Within r²SCAN+U, a (101̄2)-oriented surface of K₃NaNi₄Si₄O₁₄ (P312) (remark: perhaps lowered by a distortion) is found to have a surface energy of 0.78 J/m².
A (103)-oriented surface of Ra₂P (I4/mmm) was studied in r²SCAN+D4 (remark: perhaps lowered by a distortion), where its surface energy equals 0.18 J/m².
A (32̄1̄1)-oriented surface of Ho₂Rh₁₂As₇ (P3̄) was studied in r2SCAN, where its surface energy equals 1.34 J/m².
A (202̄3)-oriented surface of ErPt₂Ga (P6₃/mmc) was studied in r2SCAN, where its surface energy equals 1.49 J/m².
Within r2SCAN, a (110)-oriented surface of Ru₂PtGa₄ (I4/mmm) is found to have a surface energy of 1.26 J/m².
Within r²SCAN+rVV10, a (001)-oriented surface of CsLaTe₄ (P4/nbm) is found to have a surface energy of 0.33 J/m².
A (010)-oriented surface of NaAlSe₂ (Pna2₁) was studied in r2SCAN, where its surface energy equals 0.46 J/m².
A (001)-oriented surface of SrNd₂O₄ (Pnma) was studied in r2SCAN, where its surface energy equals 0.81 J/m².
Within r2SCAN, the (201) surface of HgZn2Si3As6 (I212121) is found to have a surface energy of 0.71 J/m².
A (112̄0)-oriented surface of TaZnCN (P3m1) was studied in r2SCAN, where its surface energy equals 1.88 J/m².
A (110)-oriented surface of BiCuI₄ (P4₁22) was studied in r2SCAN, where its surface energy equals 0.09 J/m².
Within r2SCAN, a (111)-oriented surface of ε-FeSi is found to have a surface energy of 2.25 J/m².